Simulation summary

Bi<sub>12</sub>HfO<sub>20</sub> in I23, ε<sub>biax</sub> = +3.6% in the (001) plane
functional: r²SCAN
hole eff. mass (directional harmonic avg.): 1.397 m_0
ΔE vs. the undeformed cell: 15.52 meV atom⁻¹
⟨σ<sub>∥</sub>⟩ (tension positive): 4.083 GPa

GdI<sub>3</sub>, sheet
functional: r²SCAN
hole eff. mass (directional harmonic avg.): 0.512 m_0
largest on-site spin moment: 6.785 Bohr magnetons

Y<sub>2</sub>ScGaN<sub>4</sub> in C2
functional: LMBJ
hole eff. mass (directional harmonic avg.): 0.471 m_0

C8H2Cl4O4 in C2/m, at 6 GPa
functional: BEEF-vdW
hole eff. mass (directional harmonic avg.): 3.354 m_0

KCuS in Cmcm
functional: BLYP
hole eff. mass (directional harmonic avg.): 0.305 m_0

Ca2Ta2O7 in Fd-3m, +1% uniaxial strain along [110], other dimensions held
functional: GGA-PBEsol
hole eff. mass (directional harmonic avg.): 1.606 m_0
ΔE vs. the undeformed cell: 0.990 meV atom⁻¹
σ (uniaxial, tension positive): 2.898 GPa

ScInN<sub>2</sub> in P3m1, uniaxial [0001] strain of -1.2%
functional: GGA-PBEsol
hole eff. mass (directional harmonic avg.): 0.560 m_0

AlGa<sub>3</sub>S<sub>4</sub>Cl<sub>4</sub> in Cm
functional: r²SCAN
hole eff. mass (directional harmonic avg.): 1.902 m_0

Sr<sub>2</sub>TeSeV<sub>4</sub>O<sub>16</sub> in C2/m, ε = +1.5% along [100], all other strain components zero
functional: r²SCAN
remark: doubtful
hole eff. mass (directional harmonic avg.): 2.766 m_0

Mg<sub>5</sub>BeNiO<sub>8</sub> in Immm
functional: r²SCAN
remark: doubtful
hole eff. mass (directional harmonic avg.): 2.631 m_0

C<sub>2</sub>H<sub>6</sub>Hg in P2<sub>1</sub>/c, +1.12% shear deformation between [001] and [010]
functional: rVV10
remark: doubtful
hole eff. mass (directional harmonic avg.): 2.052 m_0

Bi<sub>3</sub>SbV<sub>4</sub>O<sub>16</sub> in P2, ε<sub>biax</sub> = +0.8% in the (100) plane
functional: GGA-PBEsol
remark: doubtful
hole eff. mass (directional harmonic avg.): 1.280 m_0

Ag<sub>3</sub>NbSe<sub>2</sub>Te<sub>2</sub> in Fmm2, fixed K<sub>3</sub>NbSe<sub>2</sub>Te<sub>2</sub> cell
functional: optB88-vdW
hole eff. mass (directional harmonic avg.): 1.016 m_0

Na<sub>2</sub>SiAsP in Ima2
functional: mTASK
hole eff. mass (directional harmonic avg.): 1.262 m_0

Pb<sub>5</sub>S<sub>2</sub>I<sub>6</sub> in C2/m
functional: rev-vdW-DF2
hole eff. mass (directional harmonic avg.): 0.805 m_0

Cs<sub>2</sub>MgSi in Cmcm
functional: LDA
remark: doubtful: the gap is so narrow that the bands may be inverted
hole eff. mass (directional harmonic avg.): 0.461 m_0

C<sub>4</sub>H<sub>6</sub>N<sub>6</sub>S<sub>3</sub> in C2/c
functional: rVV10
hole eff. mass (directional harmonic avg.): 1.936 m_0

RbKZnTe in F-43m
functional: r²SCAN
hole eff. mass (directional harmonic avg.): 0.590 m_0
Hill shear modulus: 8.63 GPa
Hill Young's modulus E<sub>H</sub>: 21.71 GPa
elastic constant C<sub>11</sub>: 22.91 GPa
elastic constant C<sub>12</sub>: 10.97 GPa

Ca3AsClBr2 in P4/mmm
functional: optB88-vdW
hole eff. mass (directional harmonic avg.): 0.373 m_0

Sr<sub>2</sub>CN<sub>2</sub>Cl<sub>2</sub> in P-3m1
functional: mTASK
remark: doubtful
hole eff. mass (directional harmonic avg.): 6.670 m_0

CaPdO<sub>3</sub> in P6<sub>3</sub>/mmc
functional: r2SCAN-L
hole eff. mass (directional harmonic avg.): 2.165 m_0

C<sub>4</sub>H<sub>5</sub>N<sub>3</sub>O<sub>2</sub> in P1, uniaxial [010] strain of -1%
functional: r²SCAN
hole eff. mass (directional harmonic avg.): 1.659 m_0

BaSrSeTe in R3m
functional: r²SCAN
hole eff. mass (directional harmonic avg.): 0.478 m_0

Rb<sub>2</sub>CaBr<sub>4</sub> in I4/mmm
functional: LAK
hole eff. mass (directional harmonic avg.): 2.029 m_0